Q: What does PET-MAD-S 1.6 (machine-learned potential) give for tetragonal NbTaCu6Te8 [P-42m]?
A: The Hill shear modulus is 19.22 GPa, the Young's modulus (Voigt–Reuss–Hill average) is 48.50 GPa, the second-order elastic constant C11 is 62.77 GPa, the second-order elastic constant C12 is 19.13 GPa, the second-order elastic constant C13 is 19.39 GPa and the second-order elastic constant C33 is 64.04 GPa.

Task: estimate the PET-OMat-S (machine-learned potential) result for tetragonal Ni2CoRuSi8 [P4/mmm].
Answer: Hill shear modulus 48.47 GPa, Young's modulus (Voigt–Reuss–Hill average) 132.0 GPa, second-order elastic constant C11 200.8 GPa, second-order elastic constant C12 139.5 GPa, second-order elastic constant C13 135.9 GPa and second-order elastic constant C33 202.6 GPa